At the rVV10 level, KrF3 (P21/c) (at 0.5 GPa) shows a theoretical bandgap of 2.06 eV. At the TPSS level, magnesium oxide (MgO) (Pm-3m) (at 12 GPa) shows a reciprocal of the direction-averaged inverse hole effective mass of 1.097 m0. According to r2SCAN meta-GGA, cesium rhodium chloride (Cs2RhCl5) (P4/mmm) has an a of 7.399 angstrom, a c of 4.849 angstrom, a mass per unit volume of 3.416 g cm⁻³ and a mean nearest-neighbour (NN) spacing of 2.669 angstrom. According to rev-vdW-DF2, SnGeSSe (Pm) has a formation energy per atom of -0.42 eV atom⁻¹.